DFT results

When rhombohedral Hg2Zn3S2Se3 (R3m) is calculated with PET-OMAD-S (machine-learned potential), the min. optical phonon freq. at Γ (imag. as negative) is 20.57 cm^-1. We ran DFT-HSE06 on tetragonal LiAlSnS4 (I-4) and found that its min. optical phonon freq. at Γ (imag. as negative) is 107.1 cm^-1. We ran Stillinger-Weber (force field) on rhombohedral Hg5S3SeTe (R3m) and found that its min. optical phonon freq. at Γ (imag. as negative) is 26.57 cm^-1. We ran MACE-MPA-0 (machine-learned potential) on BSi2As (I-42d) (+1% biaxial strain in the (100) plane, other dimensions held) and found that its min. optical phonon freq. at Γ (imag. as negative) is 92.78 cm^-1.